| compound | symmetry | method | result |
|---|---|---|---|
| La2GeS | R-3m | r2SCAN meta-GGA | magnetization M 0.00 μ_B/atom |
| CaInO2 | R-3m | r2SCAN, from the optical spectrum | free-carrier plasma frequency ωp 2.66 eV |